DFT results

Formula & Case & Method & Remark & Result \\
\hline
single gas-phase pair of neutral S and Tl atoms & lowest electronic state found, relative to the separated-atom limit & scalar-relativistic MP2 & not checked against measurements & interaction energy (0.5 Å apart) 1859.2 eV; interaction energy (0.6 Å apart) 1052.9 eV; interaction energy (0.7 Å apart) 631.3 eV; interaction energy (0.8 Å apart) 381.6 eV; interaction energy (0.9 Å apart) 234.0 eV \\
single gas-phase pair of neutral B and K atoms & lowest electronic state found, relative to the separated-atom limit & scalar-relativistic CCSD(T) & not checked against measurements & interaction energy (0.07 Å apart) 12163.6 eV; interaction energy (0.1 Å apart) 7207.0 eV; interaction energy (0.125 Å apart) 5080.8 eV; interaction energy (0.15 Å apart) 3774.2 eV; interaction energy (0.2 Å apart) 2291.4 eV; interaction energy (0.25 Å apart) 1483.1 eV \\
single gas-phase pair of neutral Rh and Xe atoms & lowest electronic state found, relative to the separated-atom limit & scalar-relativistic ωB97M-V & not checked against measurements & interaction energy (0.35 Å apart) 9052.0 eV; interaction energy (0.4 Å apart) 6265.5 eV; interaction energy (0.45 Å apart) 4536.9 eV; interaction energy (0.5 Å apart) 3372.6 eV; interaction energy (0.6 Å apart) 1919.3 eV; interaction energy (0.7 Å apart) 1111.7 eV \\
single gas-phase pair of neutral Cl and Ag atoms & lowest electronic state found, relative to the separated-atom limit & scalar-relativistic PBE0 & not checked against measurements & interaction energy (2 Å apart) -2.439 eV \\
single gas-phase pair of neutral Li and Cs atoms & lowest electronic state found, relative to the separated-atom limit & scalar-relativistic r²SCAN & not checked against measurements & interaction energy (0.35 Å apart) 963.4 eV; interaction energy (0.4 Å apart) 701.0 eV; interaction energy (0.45 Å apart) 526.1 eV; interaction energy (0.5 Å apart) 403.1 eV; interaction energy (0.6 Å apart) 244.7 eV; interaction energy (0.7 Å apart) 153.4 eV \\
an isolated pair of neutral K and Te atoms & lowest electronic state found, relative to the separate atoms & scalar-relativistic CCSD(T) & not checked against measurements & interaction energy (0.25 Å apart) 10210.5 eV; interaction energy (0.3 Å apart) 6723.5 eV; interaction energy (0.35 Å apart) 4537.3 eV; interaction energy (0.4 Å apart) 3191.8 eV; interaction energy (0.45 Å apart) 2325.6 eV; interaction energy (0.5 Å apart) 1747.5 eV \\
single gas-phase pair of neutral Te and Au atoms & lowest electronic state found, relative to the separated-atom limit & scalar-relativistic PBE0 & not checked against measurements & interaction energy (0.9 Å apart) 534.9 eV; interaction energy (1 Å apart) 339.8 eV; interaction energy (1.1 Å apart) 217.0 eV; interaction energy (1.2 Å apart) 139.2 eV; interaction energy (1.3 Å apart) 89.03 eV; interaction energy (1.4 Å apart) 56.46 eV \\
single gas-phase pair of neutral Ag and Cs atoms & lowest electronic state found, relative to the separated-atom limit & scalar-relativistic LDA & not checked against measurements & interaction energy (0.35 Å apart) 9374.8 eV; interaction energy (0.4 Å apart) 6527.2 eV; interaction energy (0.45 Å apart) 4723.3 eV; interaction energy (0.5 Å apart) 3493.9 eV; interaction energy (0.6 Å apart) 1966.5 eV; interaction energy (0.7 Å apart) 1145.1 eV \\
an isolated pair of neutral Be and Bi atoms & lowest electronic state found, relative to the separate atoms & scalar-relativistic CCSD(T) & not checked against measurements & interaction energy (0.3 Å apart) 2208.8 eV; interaction energy (0.35 Å apart) 1516.3 eV; interaction energy (0.4 Å apart) 1072.5 eV; interaction energy (0.45 Å apart) 782.5 eV; interaction energy (0.5 Å apart) 586.6 eV; interaction energy (0.6 Å apart) 347.5 eV \\
single gas-phase pair of neutral W and Hg atoms & lowest electronic state found, relative to the separated-atom limit & scalar-relativistic Hartree-Fock & not checked against measurements; lacks spin-orbit coupling, which matters here & interaction energy (2 Å apart) 6.881 eV; interaction energy (2.2 Å apart) 3.195 eV; interaction energy (2.4 Å apart) 1.429 eV; interaction energy (2.6 Å apart) 0.612 eV; interaction energy (2.8 Å apart) 0.252 eV \\
single gas-phase pair of neutral Ga and Cd atoms & lowest electronic state found, relative to the separated-atom limit & scalar-relativistic CCSD(T) & not checked against measurements & interaction energy (2.4 Å apart) 0.119 eV; interaction energy (2.6 Å apart) -0.108 eV \\
single gas-phase pair of neutral Y and Rh atoms & lowest electronic state found, relative to the separated-atom limit & scalar-relativistic LDA & not checked against measurements & interaction energy (1.3 Å apart) 34.97 eV; interaction energy (1.4 Å apart) 17.97 eV; interaction energy (1.5 Å apart) 7.345 eV; interaction energy (1.6 Å apart) 0.810 eV; interaction energy (1.8 Å apart) -5.346 eV; interaction energy (2 Å apart) -7.067 eV \\
single gas-phase pair of neutral Tc and Os atoms & lowest electronic state found, relative to the separated-atom limit & scalar-relativistic Hartree-Fock & not checked against measurements & interaction energy (0.8 Å apart) 662.1 eV; interaction energy (0.9 Å apart) 390.9 eV; interaction energy (1 Å apart) 233.9 eV \\
single gas-phase pair of neutral Ag and La atoms & lowest electronic state found, relative to the separated-atom limit & scalar-relativistic PBE0 & not checked against measurements & interaction energy (0.35 Å apart) 9562.3 eV; interaction energy (0.4 Å apart) 6664.1 eV; interaction energy (0.45 Å apart) 4793.9 eV; interaction energy (0.5 Å apart) 3526.5 eV; interaction energy (0.6 Å apart) 1958.5 eV; interaction energy (0.7 Å apart) 1139.9 eV \\
single gas-phase pair of neutral H and Si atoms & lowest electronic state found, relative to the separated-atom limit & scalar-relativistic Hartree-Fock & not checked against measurements & interaction energy (1.2 Å apart) -0.975 eV \\
single gas-phase pair of neutral S and Nb atoms & lowest electronic state found, relative to the separated-atom limit & scalar-relativistic Hartree-Fock & not checked against measurements & interaction energy (0.2 Å apart) 11832.0 eV; interaction energy (0.25 Å apart) 7241.5 eV; interaction energy (0.3 Å apart) 4744.6 eV; interaction energy (0.35 Å apart) 3299.9 eV; interaction energy (0.4 Å apart) 2373.0 eV; interaction energy (0.45 Å apart) 1693.0 eV \\